Task: estimate the one-shot HSE06 on r²SCAN+rVV10 orbitals and geometries result for a freestanding (001)-oriented monoclinic ZrO2 (P21/c) thin film with a thickness of 6 cation layers (2×1 surface cell, unpassivated, 2 N substituting O plus 1 O vacancy per 54 Å² cell, dopants in the outermost cation layer) (remark: the same calculation in r2SCAN+rVV10 missed its lab check; the doped film is only metastable with the dopants in the middle).
Answer: segregation energy E_seg relative to the slab center (negative = favorable) -0.484 eV per N